Computed values

crystal & method & remark & binding strength at the deepest site, measured from the isolated atom (positive if bound) [eV] \\
\hline
Fe single atom on pristine 1T-phase PtSe₂ monolayer, free-standing & HSE06+rVV10 on r2SCAN+rVV10 geometries & the same calculation in r2SCAN+rVV10 missed its lab check & 2.26 \\